Sn3CdO4 (C2/m) (+1.2% biaxial strain in the (001) plane) was studied in rev-vdW-DF2, where its mean atomic volume equals 16.7 Å³ per atom. Within SCAN, hcp zinc metal (under 2 GPa pressure) is found to have a D(E) averaged from about 0.2 eV below to about 0.2 eV above EF of 0.165 states/eV per atom and a Fermi velocity averaged over the Fermi surface of 15.04 10⁵ m/s. Within PET-MAD-S 1.6 (machine-learned potential), cubic La3Pt3As4 (I-43d, cubic) is found to have a mean atomic volume of 22.2 Å³ per atom. Within DFT (PBEsol), CuInW2O8 (P2) (+2% uniaxial strain along [001]) is found to have a length of lattice vector a of 4.745 Å, a b lattice parameter of 5.748 Å, a cell parameter along the c axis of 5.086 Å, a calculated density of 8.072 g/cc, a nearest-neighbor distance averaged over all atoms of 1.905 Å and a minimum first-shell distance around Cu of 2.079 Å. trigonal titania (TiO2) (P3221, trigonal) (using the SnO2 cell parameters) was studied in DFT (PBE), where its average electron effective mass equals 1.54 mₑ. As measured, unstrained TiO2 (anatase, I41/amd) has an electron mass of 1 m_e (single crystal). ZnAl2O4 spinel (Fd-3m) (+1.2% biaxial strain in the (001) plane) was studied in DFT (PBEsol), where its energy difference ΔE with respect to the unstrained lattice equals 2.185 meV per atom and its direction-averaged in-plane stress σip (positive for tension) equals 3.225 GPa. trigonal Ge2Y2Te5 (P-3m1, trigonal) (biaxially strained by -1.5% in the (0001) plane) was studied in HSE06@PBE, where its theoretical band gap equals 1.29 eV. orthorhombic bismuth indate (BiInO3) (Pnma, orthorhombic) (biaxially strained by +3% in the (001) plane) was studied in PBE+D3, where its energy difference ΔE with respect to the unstrained lattice equals 15.47 meV per atom and its direction-averaged in-plane stress σip (positive for tension) equals 5.558 GPa.